## the reaction SiN(CH3)2* + H* → HN(CH3)2* + Si* on Mo/Si-terminated tetragonal MoSi2(110)
harmonic transition-state theory on r2SCAN+rVV10//rev-vdW-DF2 results
remark: the same calculation in rev-vdW-DF2 missed its lab check on barriers
log10 of the forward rate constant in s⁻¹ (200 °C, per site at unit coverages): -1.7
log10 of the forward rate constant in s⁻¹ (300 °C, per site at unit coverages): 0.9
log10 of the forward rate constant in s⁻¹ (400 °C, per site at unit coverages): 2.7
log10 of the backward rate constant in s⁻¹ (300 °C, per site at unit coverages): -1.1

## Ru [P63/mmc], in uniaxial strain normal to (10-10), lateral lattice held
r2SCAN meta-GGA results
strain energy (at 1.2% tensile strain): 3.4 meV/atom
strain energy (at 3% tensile strain): 20.7 meV/atom
strain energy (at 6% tensile strain): 77.4 meV/atom
strain energy (at 9% tensile strain): 161.0 meV/atom
strain energy (at 12% tensile strain): 263.8 meV/atom

## amorphous InGaZnO4 of low density (4.75 g/cm³), O atom (bonded to 1 In, 1 Ga and 1 Zn; 3.70 Å from the defect) at an O vacancy holding two H (charge +2; as one H on metal and a hydroxyl; the missing O was bonded to 2 In and 1 Ga; nearest metals Ga at 1.7 Å, In at 2.0 Å, In at 2.4 Å, Ga at 3.3 Å and Zn at 3.8 Å)
LAK on r2SCAN geometries results
remark: such values missed their lab check; a learned potential made the glass
quadrupole coupling C_Q of ¹⁷O: 5.21 MHz

## interstitial H in amorphous In-Ga-Zn-O with an In:Ga:Zn atomic ratio of 1:2:1, sample #3, 171 atoms
HISS + transition-state theory with r2SCAN prefactors results
remark: a learned potential made the glass; the activation energy is too high, to judge by measurements
activation energy of the defect's diffusivity (charge +1, 100 to 400 °C): 1.34 eV
log10 of the diffusivity's Arrhenius prefactor in cm²/s (charge +1, 100 to 400 °C): -0.7

## diamond cubic Si [Fd-3m], Ta on Si's site, charge 0, spin 1/2, about D2d symmetry, nucleus: Ta with 4 Si at 2.51 Å, part of the defect and with the most spin
PBEsol on HSE06 geometries results
remark: transition-metal guests' couplings missed their lab check; the orbital term is left out, and may be large; the isotropic part lacks core polarization
axial ¹⁸¹Ta hyperfine coupling b (A∥ = a + 2b): -34.8 MHz

## rutile TiO₂/HfO₂ (001) superlattice, 3 and 1 cation planes in turn, stress-free, space group Imma, the ideal rutile cell's axes a ≤ b, single domain at 0 K and fixed strain
r2SCAN+rVV10 with PBEsol's Born charges and ε∞ results
remark: this method missed its lab check; undoped rutile TiO2 comes out much too soft
mean static permittivity: 130
static permittivity normal to the layers: 256
static permittivity along a: 66.9
static permittivity along b: 66.9
static permittivity along c: 256

## solid Ga(C13H20N2O2)Cl (C13H20N2O2 has SMILES CC([O-])=CC(C)=NCCCN=C(C)C=C(C)[O-]), P-1 molecular crystal with 2 formula units in the primitive unit cell
r2SCAN-D4//rev-vdW-DF2 results
remark: the same calculation in rev-vdW-DF2 missed its lab check on differences between like compounds
static sublimation energy (no vibrations): 145.7 kJ/mol
sublimation enthalpy at 298 K (estimated as the static energy minus 2RT): 140.8 kJ/mol
D4 dispersion part of the static sublimation energy: 78.2 kJ/mol

## 4H-SiC [P63mc], As on Si's site next to interstitial H, 4H polytype, charge +1, spin 1/2, on the quasi-cubic site of Si, about Cs symmetry, nucleus: Si with 4 C at 1.87 to 1.88 Å and 1 H at 2.10 Å, 3.23 Å from the atom with the most spin, mean of 2 alike
HSE06 hybrid DFT results
remark: this charge is never the stable one; the isotropic part lacks core polarization
isotropic ²⁹Si hyperfine coupling a: -34.4 MHz
axial ²⁹Si hyperfine coupling b (A∥ = a + 2b): -1.30 MHz